DFT results

compound, space group, theory, E_f [eV/atom]
tetragonal Rh4GeP, P4/mmm, r2SCAN, -0.64
LuBr2, P-3m1, r²SCAN+rVV10, -1.66
monoclinic ruthenium tetraphosphide, C2/c, r2SCAN, -0.51
orthorhombic LuBa3Sb2O9, Immm, PBE0, -2.53
Cs2LiSbS4, C2, r2SCAN, -1.07
orthorhombic Mg2NaRbF6, Cmc2_1, r2SCAN, -3.50
orthorhombic Ba3GeS5, Pnma, r²SCAN+rVV10, -1.90
rhombohedral Au3NaTe2, R-3m, r2SCAN, -0.29
K2NaMgP, P4/nmm, r²SCAN+rVV10, -0.44
tetragonal WOsCs2O8, I-42m, r2SCAN, -1.78
YbGa2, Fd-3m, r2SCAN, -0.56
KZn4SnAs2, P-6m2, r2SCAN, -0.28